Calculated properties

Crystal; Space group; System; Functional; Result; experiment
CdHg2S3; Imm2; (100) surface, 8.3 Å film; MACE-MPA-0 (machine-learned potential); surface formation energy 0.20 J/m^2; -
Mn3Ge; I4/mmm; -; PBEsol; "electronic density of states near the Fermi level (within about 0.4 eV) 0.709 states/eV per atom; DOS spin polarization near EF -37.06 %; largest atomic spin magnetic moment 2.637 Bohr magnetons"; ordered moment = 3.4 μB (D0_22, for Mn, 298 K, composition Mn3.4Ge, site I)
Lu4Se3S; Pm-3m; -; r2SCAN; "electronic density of states near the Fermi level (within about 0.4 eV) 0.414 states/eV per atom; energy of mixing ΔE_mix (reference states: LuS and LuSe, both in space group Fm-3m) 20.32 meV atom⁻¹"; -
Cr2MoNbN2; P4mm; -; r2SCAN; "a 2.982 Å; c-axis length 7.306 Å"; -